RPBE on rescaled r²SCAN geometries run on W (Im-3m), free-standing 3.01 nm thick (100) film, 19 atomic layers, 300 K, current along [011] (remark: not checked against measurements) finished: ballistic conductance per unit width G/W = 26.0 G₀/nm, ballistic conductance per unit area = 0.663 ×10¹⁵ S/m², conductance per unit cross section relative to bulk in the ballistic limit = 0.809, conductivity relative to bulk at the same constant relaxation time = 0.429